Calculated properties

## Fe$_3$Co$_2$Si$_2$ in P$\bar{4}$m2
r2SCAN meta-GGA results
crystal density: 6.90 g/cm^3
decomposition energy ΔE$_d$ (compound minus competing phases): 109 meV/atom
cohesive energy (E$_{coh}$): 4.93 eV atom⁻¹
electronic density of states at the Fermi level N(E$_F$): 0.43 per eV per atom

## In2Ge3Sb2 in Imm2
r²SCAN+rVV10 results
crystal density: 5.60 g/cm^3
decomposition energy ΔE$_d$ (compound minus competing phases): 86 meV/atom
cohesive energy (E$_{coh}$): 3.32 eV atom⁻¹
electronic density of states at the Fermi level N(E$_F$): 0.07 per eV per atom

## CuMgNi$_2$O$_4$ in I4/mcm
r²SCAN+U results
crystal density: 6.04 g/cm^3

## Th$_2$HfO$_6$ in P$\bar{3}$m1
r2SCAN meta-GGA results
crystal density: 10.21 g/cm^3
decomposition energy ΔE$_d$ (compound minus competing phases): 101 meV/atom
cohesive energy (E$_{coh}$): 7.88 eV atom⁻¹